| Crystal | Space group | Case | Method | Remark | Result | observed |
|---|---|---|---|---|---|---|
| Ti4In3 | - | (0001) film, about 12 Å thick ({0001} on the underlying hexagonal axes), with Zn for the outermost In | PBEsol | - | density of states N(E) averaged over approximately EF ± 0.2 eV 1.145 states/eV per atom | - |
| TiHf2GeO8 | P2/m, no. 10 | - | r2SCAN | - | computed maximum bandgap in the neighbourhood of the Fermi energy 2.589 eV; computed energy gap between occupied and unoccupied states 2.589 eV | - |
| CrHfP(10-10) surface | P-62m, no. 189 | 5.7 Å thick film | PBEsol | - | mean nearest-neighbour (NN) spacing 2.456 Å; slab thickness between the outermost nuclei 4.384 Å; shortest interatomic distance 2.329 Å | - |
| TiCsTe2(001) surface | C2/c, no. 15 | 8.8 Å thick film | PBEsol | - | magnetization M 0.25 μB/atom | - |
| CuPN2 | I-42d, no. 122 | substitutional Sc impurity at the Cu site (ScCu), substitution level 1/8 | r2SCAN | - | substitution energy E_sub 0.38 eV | - |
| Nb3N(001) surface | Pnma, no. 62 | 8.1 Å thick film | vdW-DF-cx | - | work function Φ 3.74 eV | - |
| InMnHf2(110) surface | P4/mmm, no. 123 | 8.9 Å thick film | LDA | - | work function Φ 4.21 eV | - |
| Sn6AuNi | C2/m, no. 12 | substitutional Pb impurity at the Sn site (PbSn) (site 3 of 4), substitution level 1/24 | AM05 | doubtful | density of states N(E) averaged over approximately EF ± 0.4 eV 0.473 states/eV per atom | - |
| SnZn3Y4(10-10) surface | R-3m, no. 166 | 7.3 Å thick film | WC | - | work function Φ 2.64 eV | - |
| Cu2P | - | (111) film, about 12 Å thick, with Pd for the outermost Cu | r2SCAN | - | work function Φ 4.41 eV | - |
| LaGe | Pnma, no. 62 | substitutional Ga impurity at the Ge site (GaGe), 12.5% Ga-doped | r2SCAN+SOC | - | density of states N(E) averaged over approximately EF ± 0.4 eV 0.750 states/eV per atom | - |
| Cu3CaS3 | R-3, no. 148 | - | TM | - | density of states N(E) averaged over approximately EF ± 0.4 eV 0.650 states/eV per atom | - |
| TaNb3Ni2Si4 | Cm | - | LDA | - | computed Eg 0.00 eV | - |
| In3NiRh2Y3 | P31m, no. 157 | substitutional Lu impurity at the Y site (LuY), substitution level 1/9 | rev-vdW-DF2 | doubtful: it includes the strain energy of another functional's geometry | substitution energy E_sub 0.12 eV | - |
| Ca2Ge3O8 | C2/m, no. 12 | - | LDA | doubtful: it includes the strain energy of another functional's geometry | E_f -2.57 eV per atom | - |
| LuYO3(0001) surface | R-3, no. 148 | 19.8 Å thick film | r2SCAN | - | E_surf 1.59 J m-2 | - |
| RuB2(110) surface | Pmmn, no. 59 | 7.3 Å thick film | r2SCAN | - | E_surf 2.20 J m-2 | - |
| Ti2ZrScP2(100) surface | I4mm, no. 107 | 3.7 Å thick film | PBEsol+DMFT | - | computed Eg 0.00 eV | - |
| beta-Cu2V2O7 | C2/c | - | PBEsol | not the ground state | Debye temperature from elastic wave velocities 378.2 K | - |
| NiPSe3 | C2/m, no. 12 | - | HISS | not the ground state | computed maximum bandgap in the neighbourhood of the Fermi energy 2.181 eV; computed energy gap between occupied and unoccupied states 2.181 eV; maximum atom-resolved spin moment 1.547 μ_B | optical gap 1.2 eV |
| Sc3Ti2TaN6 | C2/m | W substituting for Ti, 1 in 6 | r2SCAN | - | density of states N(E) averaged over approximately EF ± 0.4 eV 0.324 states/eV per atom | - |
| AuCuRb2Cl2Br4(100) surface | I4/mmm, no. 139 | 3.7 Å thick film | HISS | - | computed minimum direct energy gap 2.091 eV | - |
| SnGe2SiSe4S4 | P2, no. 3 | - | HSE06 | - | average volume per atom 27.4 Å³/atom | - |
| Nb5Ba2O9 | P4/mmm, no. 123 | substitutional Sb impurity at the Nb site (SbNb) (5-fold site), substitution level 1/10 | r2SCAN+SOC | - | density of states N(E) averaged over approximately EF ± 0.4 eV 0.205 states/eV per atom | - |
| Ga5YLa4(101) surface | P4/mmm, no. 123 | 14.4 Å thick film | r2SCAN | - | mean nearest-neighbour (NN) spacing 3.047 Å; slab thickness between the outermost nuclei 14.26 Å; shortest interatomic distance 2.695 Å | - |
| CuSbS2(001) surface | C2/c, no. 15 | 10.6 Å thick film | PBEsol | - | EA 4.73 eV | CuSbS2 (Pnma): electron affinity 3.43 eV (XPS) |
| Cu6Co3TiZr2 | Fmmm, no. 69 | - | BEEF-vdW | - | density of states N(E) averaged over approximately EF ± 0.4 eV 0.431 states/eV per atom; mixing energy relative to ZrCoCu2 and TiCoCu2 in the I4/mmm structure 8.242 meV/atom | - |
| Cu2Ag3 | R-3m, no. 166 | neutral Ag-site vacancy (VAg) (next to 9 Ag and 3 Cu), 35-site supercell, μ_Ag at the Ag-rich limit | PBEsol | - | ΔEf 0.96 eV | - |
| NbTiCN | P-6m2, no. 187 | neutral antisite N on the C sublattice (NC) (next to 4 Nb and 1 Ti), vs. pure elements, 36 atoms/cell | MACE-MPA-0 (machine-learned potential) | - | ΔEf -1.35 eV | - |
| FeLaBa2O6 | Fm-3m, no. 225 | - | PBEsol | not the ground state; doubtful | reciprocal of the direction-averaged inverse hole effective mass 1.679 mₑ | - |
| Rh25Zr2 | I4/mmm, no. 139 | middle impurity pair | LDA | - | density of states N(E) averaged over approximately EF ± 0.4 eV 1.323 states/eV per atom | - |
| YGe2TaO8 | I-4m2 | - | TM | doubtful: it includes the strain energy of another functional's geometry | E_f -2.48 eV per atom | - |